DFT results

1. GdVO4 (space group I41/a): DFT-HSE06 calculated electronic band gap 4.55 eV
2. Sn5SiGe2 (space group Cm): DFT-r2SCAN mean atomic volume 29.9 Å^3/atom
3. Cu2 In1 La1 O4 (space group P-3m1), -3% isotropic strain within the (0001) plane: DFT-PBEsol lowest zone-center optical phonon frequency (negative if imaginary) 30.61 cm⁻¹
4. Hf4 Sc1 Ti1 (space group Amm2): MS2 D(E) averaged from about 0.2 eV below to about 0.2 eV above E_F 0.691 states/eV per atom